chalcopyrite copper gallium disulfide (I-42d) / r2SCAN meta-GGA / mass density 4.41 g cm⁻³ / E_compound − E_competing phases -68 meV atom⁻¹ / E_coh per atom 3.87 eV per atom [experiment: density = 4.35 g/cm³ (chalcopyrite)]
MgV4O10 (P-1) / r2SCAN+U / mass density 3.40 g cm⁻³ / E_compound − E_competing phases 52 meV atom⁻¹
Ca2Rh3Ga (R-3m) / r2SCAN meta-GGA / mass density 7.18 g cm⁻³ / E_compound − E_competing phases -27 meV atom⁻¹ / E_coh per atom 4.53 eV per atom / DOS(E_F) 0.41 per eV per atom
NbMoC (Fdd2) / r2SCAN+rVV10 / mass density 8.51 g cm⁻³ / E_compound − E_competing phases 85 meV atom⁻¹ / E_coh per atom 7.21 eV per atom / DOS(E_F) 0.45 per eV per atom
SrAlSi (P-6m2) / GGA-PBEsol / mass density 3.28 g cm⁻³ / E_compound − E_competing phases -33 meV atom⁻¹ / DOS(E_F) 0.42 per eV per atom
Hf2CAs (P63/mmc) / r2SCAN meta-GGA / mass density 11.64 g cm⁻³ / E_compound − E_competing phases 20 meV atom⁻¹ / E_coh per atom 6.90 eV per atom / DOS(E_F) 0.46 per eV per atom
Cr3Ta8O24 (Pmm2) / r2SCAN+U / mass density 8.13 g cm⁻³ / E_compound − E_competing phases 51 meV atom⁻¹ / DOS(E_F) 0.04 per eV per atom
Zr3GeO8 (I-42m) / r2SCAN meta-GGA / mass density 5.97 g cm⁻³ / E_coh per atom 6.91 eV per atom